- ThCuPO in P4/nmm: HSE06 (remark: doubtful: it includes the strain energy of another functional's geometry) formation energy -2.2 eV per atom
- Ti2MnPt2CuSn2 in P-4m2: MACE-MPA-0 (machine-learned potential) formation energy -0.4 eV per atom
- Mn7Pd9 in I4/mmm: MS0 (remark: doubtful: it includes the strain energy of another functional's geometry) formation energy -0.5 eV per atom
- ordered Sr1.5Ca1.5Zn in Pmm2: r2SCAN formation energy -0.1 eV per atom
- Mg2ZrRu4Ge in P4/mmm: SOGGA formation energy -0.2 eV per atom
- Cu2ZnSiTe3S in Pc: r2SCAN formation energy -0.3 eV per atom
- Y2Zn2In in P4/mbm: r2SCAN-L (remark: doubtful: it includes the strain energy of another functional's geometry) formation energy -0.5 eV per atom
- Cd8S5SeTe2 in P2/m: PBEsol formation energy -0.4 eV per atom
- Al2SiSe in R-3m: TM formation energy -0.1 eV per atom
- HfNiSi2 in Pmn2_1: PBEsol formation energy -0.7 eV per atom
- MgV2F12 in I-42d: PBE+U formation energy -3.0 eV per atom
- Co4Pt5In in P4/mmm: PBEsol formation energy -0.1 eV per atom